Computed values

* wurtzite AlN (P63mc), Pd on Al's site, charge -1, spin 1, about Cs symmetry, nucleus: Al with 4 N at 1.84 to 1.90 Å, 3.17 Å from the atom with the most spin, mean of 2 alike: DD-PBE0 on HSE06 geometries (remark: the isotropic part lacks core polarization) isotropic ²⁷Al hyperfine coupling a -5.12 MHz, axial ²⁷Al hyperfine coupling b (A∥ = a + 2b) 0.37 MHz